Task: estimate the RPBE on rescaled r2SCAN geometries result for the B_i-N_i defect pair in cubic molybdenum (Mo) in Im3̄m (108-site supercell, 1.56 Å apart, sharing 3 host neighbours, B beside 6 Mo, N beside 4 Mo) (remark: not checked against measurements; the interaction reaches far, so further shells and periodic images may matter).
Answer: E_b (positive if bound) -0.688 eV

Q: What does PBEsol on rescaled r2SCAN geometries give for the defect pair of interstitial nitrogen and off-center fluorine substituting for ruthenium in hexagonal ruthenium metal (Ru) in P6₃/mmc (96-site supercell, 4.24 Å apart, sharing 1 host neighbour, F beside 5 Ru, N beside 5 Ru) (remark: not checked against measurements; may include binding to the vacancy beside F; the interaction reaches far, so further shells and periodic images may matter)?
A: The E_b (positive if bound) is 0.304 eV.